Compound; Case; Theory; Remark; Energy of the highest filled state with respect to the polar Pca2_1 film's, with the anions as the alignment reference [eV]; CBM relative to the polar Pca21 film's CBM, anion-aligned [eV]
HfO₂:La (Pca2₁, 6.25% cation-site substitution, 1.56% of O sites vacant for charge balance); clamped to the polar phase's (001) plane at 0% biaxial strain, in its own lowest orientation, one quasi-random Hf30La2O63 cell; HSE06 on r2SCAN+rVV10 geometries; not checked against measurements; 0.00; 0.00